Mg₀.₅₆₂₅Zn₀.₄₃₇₅Se/ZnSe grown on ZnSe(001) / HSE06+SOC / conduction band offset E_c(ZnSe) − E_c(Mg0.5625Zn0.4375Se) -0.169 eV / valence band offset E_v(Mg0.5625Zn0.4375Se) − E_v(ZnSe) -0.431 eV / calculated energy gap of Mg0.5625Zn0.4375Se 2.924 eV / calculated energy gap of ZnSe 2.323 eV
Si0.875Ge0.125/Si0.4375Ge0.5625 on Si0.9375Sn0.0625(001) / HSE06+SOC / conduction band offset E_c(Si₀.₄₃₇₅Ge₀.₅₆₂₅) − E_c(Si₀.₈₇₅Ge₀.₁₂₅) 0.295 eV / valence band offset E_v(Si₀.₈₇₅Ge₀.₁₂₅) − E_v(Si₀.₄₃₇₅Ge₀.₅₆₂₅) -0.367 eV / calculated energy gap of Si₀.₈₇₅Ge₀.₁₂₅ 0.956 eV / calculated energy gap of Si₀.₄₃₇₅Ge₀.₅₆₂₅ 0.885 eV